Computed values

| Formula | System | Theory | Remark | Mean internuclear distance r of the bonds taking part in the stretch [Å] | Cartesian interatomic force constant along the bond [eV/Å²] |
|---|---|---|---|---|---|
| α-cristobalite SiO₂(101) surface with 4.9 single silanol groups per nm² | band of the Mo-Cl stretch of Cl bonded to Mo (one mode per cell) at the reacting site after the step O-MoCl3(OH)* + H2O → O-MoCl2(OH)2* + HCl (earlier: MoCl5 binds at O-H and loses Cl as HCl, then H2O replaces the grafted group's Cl with OH, releasing HCl), 1.6 nm² cell | r2SCAN+rVV10 | the product may have lower forms | 2.272 | 14.0 |